Simulation summary

AlVO4 in C2/m, Mg on Al's site by r2SCAN with HSE06 band edges → unpaired electrons (charge +1) 0.00, unpaired electrons (charge 0) 1, unpaired electrons (charge -1) 0.00
La2MoO6 in I41/acd, interstitial O, in the growth that favours it most by r2SCAN with HSE06 band edges → formation energy with Fermi level in mid gap 2.17 eV
Cr6C2N in P-31m, (10-10)-oriented surface, top layer a half layer of Cr2N, then Cr2C by DFT-r2SCAN → surface energy 2.5 J/m2
SrCa5S6 in C2/m, self-trapped electron by DFT-r2SCAN (remark: no self-trapped carrier was found) → trapping energy 0.00 eV